{"compound": "BaCuScS3", "space_group": "Cmcm", "method": "r2SCAN", "electron effective mass m* [m_0]": 0.73}
{"compound": "Sr3Si2As4", "space_group": "C2/c, monoclinic", "method": "r²SCAN+rVV10", "electron effective mass m* [m_0]": 0.42}
{"compound": "K3Y(PO4)2", "space_group": "P-3m1, trigonal", "method": "r2SCAN", "electron effective mass m* [m_0]": 0.51}
{"compound": "thallium copper hafnium sulfide TlCuHfS3", "space_group": "Cmcm, orthorhombic", "method": "r2SCAN", "electron effective mass m* [m_0]": 0.73}
{"compound": "SrF2", "space_group": "Pnma", "method": "r2SCAN", "electron effective mass m* [m_0]": 0.50}
{"compound": "silver aluminum telluride AgAl5Te8", "space_group": "P-42m, tetragonal", "method": "r²SCAN+rVV10", "electron effective mass m* [m_0]": 0.52}
{"compound": "SnO(SeO3)", "space_group": "Ima2, orthorhombic", "method": "r2SCAN", "electron effective mass m* [m_0]": 0.70}
{"compound": "Mg3Cr4(PO4)6", "space_group": "P-1", "method": "r²SCAN+U", "electron effective mass m* [m_0]": 5.90}
{"compound": "C14H28N2O8", "space_group": "P-1, triclinic", "method": "r²SCAN+rVV10", "electron effective mass m* [m_0]": 3.60}
{"compound": "francium niobium fluoride Fr3NbF8", "space_group": "I-42m, tetragonal", "method": "r2SCAN", "electron effective mass m* [m_0]": 14.00}
{"compound": "Rb3Nb6SBr17", "space_group": "C2/c", "method": "r²SCAN+rVV10", "electron effective mass m* [m_0]": 2.50}
{"compound": "manganese tin oxide Mn2Sn3O8", "space_group": "C2/m, monoclinic", "method": "r²SCAN+U", "electron effective mass m* [m_0]": 0.31}